* Ca₂CuIrO₆ (space group #12): DFT-r2SCAN volume 11.8 Å³ per atom
* LaPd₃Ge₂ (space group #194): DFT-r2SCAN unscreened plasma energy of free electrons 5.14 eV, least unscreened plasma energy over polarisations 3.42 eV, lowest plasmon 6.34 eV, plasmonic quality −ε1/ε2 at 633 nm 0.24, sunlight absorbed by an opaque piece 39 %, daylight through a 10 nm film 36 %